DFT results

HSE06 hybrid DFT run on CdCu2GeSeTe3 (Cm), (001) in-plane biaxial strain of +1.5% finished: calculated lowest direct bandgap = 0.662 eV, strain energy Es = 2.379 meV/atom, average of the two in-plane principal stresses (tension taken as positive) = 0.913 GPa